Computed values

We ran LAK on r2SCAN geometries on an O atom (bonded to 1 In, 1 Ga and 1 Zn; to 2 In, 1 Ga and 1 Zn without the defect; 2.76 Å from the defect) at interstitial H (charge -1; as H on metal; nearest metals In at 1.8 Å, Zn at 2.0 Å, In at 2.8 Å, In at 2.9 Å and Ga at 2.9 Å) in a-InGaZnO (In:Ga:Zn = 2:1:1) (remark: such values missed their lab check; a learned potential made the glass; usually not the lowest form at this charge) and found that its NQCC C_Q for ¹⁷O is -3.95 MHz.
When bis(ethylcyclopentadienyl)ruthenium adsorbed on a full inhibitor layer of butyl(dimethylamino)dimethylsilane (bound by SiMe2(nBu)(NMe2) + H* → SiC6H15* + C2H7N; 2.1 per nm²), less one molecule per cell, on amorphous SiO$_{2}$ film surface with an areal OH density of 4.1/nm² (in-plane cell area 1.45 nm²) is calculated with ωB97M-V//r2SCAN+rVV10 (remark: not checked against measurements; one patch of a glass that a learned potential made; the slab has a lower form), the energy of molecular adsorption, with negative values meaning bound is -1.24 eV.
When Zn and Hf co-doped wurtzite Al$_{0.75}$Sc$_{0.25}$N (2.08% and 2.08% of cation sites, respectively) (cell and ions relaxed to zero stress, single Al$_{34}$Sc$_{12}$HfZnN$_{48}$ SQS cell) is calculated with HSE06 hybrid DFT, the longitudinal acoustic velocity along c (open circuit) is 8.96 km s⁻¹.
When bis(diethylamino)silane adsorbed on a full inhibitor layer of (dimethylamino)trimethylsilane (bound by SiMe3(NMe2) → SiC5H14N* + ½ H2; 1.9 per nm²) on bare Ru(0001) surface (1.57 nm² supercell, gas pressure 10 Pa) is calculated with transition-state theory on rev-vdW-DF2//r2SCAN+rVV10 (remark: not checked against measurements; it binds more strongly between the inhibitors; with estimated vibrations), the log10 of the equilibrium fractional coverage by the intact molecule at 250 °C, ignoring reactions is -11.2.
When the vacancy-S pair (VZn–SO) in ZnO (charge 0, atom: S with 1 O at 1.76 Å and 2 Zn at 2.36 Å, part of the defect) is calculated with HSE06 ΔSCF on r2SCAN geometries (remark: such values missed their lab check, which had only other elements), the S 2p core-level shift with respect to S_O in the 0 charge state is 1.74 eV.
We ran r2SCAN meta-GGA on the (11-25) boundary between twin-related grains of WC-type MoP (remark: not checked against measurements) and found that its excess energy of the grain boundary per unit area is 2.086 J/m^2 and its area-normalised excess volume is 0.41 Å.
We ran r2SCAN+rVV10 on a surface Mo atom (bonded to H and 10 Mo, and to Si of the adsorbate; 0.1 Å above the adsorbate-free surface's top heavy atom; one of 2 alike) beside intact adsorbed SiH3(NiPr2) on pristine Mo(110) (adsorbate coverage of 0.89 per nm²) (remark: at best metastable, as a reacted form is lower) and found that its Mo–H bond length is 1.82 Å, its minimum Mo–Mo bond length is 2.70 Å, its maximum Mo–Mo bond length is 3.15 Å and its Mo–Si bond length to the adsorbate is 2.54 Å.
When an O atom (neighbours Zn at 1.98 Å (which has 4 O), In at 2.08 Å (5 O), In at 2.12 Å (5 O)) in a-InGaZnO (In:Ga:Zn = 5:1:3) (melt-quench model no. 4, without defects) is calculated with HSE06 ΔSCF on r2SCAN geometries (remark: not checked against measurements; a learned potential made the glass), the oxygen 1s core-level binding energy minus its mean value in the film without defects is -0.69 eV.
When the gas-phase protolysis TaCl5 + CH3OH → Ta(CH3O)Cl4 + HCl is calculated with PBE0-D3(BJ)//ωB97X-D3(BJ) (remark: the same calculation in ωB97M-V missed its lab check on activation energies), the activation enthalpy at 298 K relative to the separated reactants on the singlet surface is -12.7 kJ/mol.
We ran r2SCAN ΔSCF on r2SCAN+rVV10 geometries on an O atom (bonded to C, and to Hf of the surface; accepting an H bond from O) of intact adsorbed acetylacetone (enol) on bare monoclinic HfO2(001) (coverage 0.95 per nm²) (remark: its lab check passed, but had no case like this; the surface is metastable, as it has a lower form; at best metastable, as a reacted form is lower; a bond of the surface opens) and found that its O 1s core ionization energy (relative to the vacuum level of the surface with no adsorbate, calibrated using one experimental peak) is 537.41 eV, its O 1s binding energy shift relative to the substrate peak is 1.36 eV, its O 1s initial-state shift vs. the substrate line is 0.67 eV and its core-hole screening contribution to the O 1s BE shift relative to the substrate signal is 0.69 eV.
We ran PBE0-D3(BJ)/SMD//B3LYP-D4 with no outer waters on the aqueous equilibrium [Sb(OH)4]⁻ + C4H6O6 ⇌ [Sb(C4H3O6)(OH)]⁻ + 3 H2O (ligand, in any protonation state: L-tartrate) (remark: not checked against measurements, and ωB97M-V/SMD's mean absolute error on binding constants is 8.1 log units) and found that its log_10 K (25 °C) is 16.5.
We ran r2SCAN meta-GGA on a Ga atom (bonded to 4 O; 3.73 Å from the defect) at interstitial H (charge +1; as a hydroxyl; nearest metals Zn at 2.5 Å, In at 2.7 Å, Ga at 3.2 Å, Ga at 3.4 Å and Zn at 3.5 Å) in low-density a-InGaZnO$_{4}$ (ρ = 5.24 g/cm³) (remark: such values missed their lab check; a learned potential made the glass) and found that its nuclear quadrupole coupling constant C_Q of ⁷¹Ga is -12.8 MHz and its quadrupolar asymmetry parameter η$_{Q}$ is 0.82.